DFT results

1. CuS2O7 (space group P-1): DFT-r2SCAN Pugh's ductility index (B/G) 2.05, speed of longitudinal sound waves 4.65 km s⁻¹, transverse wave speed cT 2.53 km s⁻¹, mean sound speed 2.82 km s⁻¹, Debye temperature (ΘD) 351 K, κL,min 0.95 W/(m K)
2. CuCaP (space group P63/mmc): DFT-r2SCAN Pugh's ductility index (B/G) 1.41, speed of longitudinal sound waves 6.21 km s⁻¹, transverse wave speed cT 3.76 km s⁻¹, mean sound speed 4.15 km s⁻¹, Debye temperature (ΘD) 469 K, κL,min 1.1 W/(m K)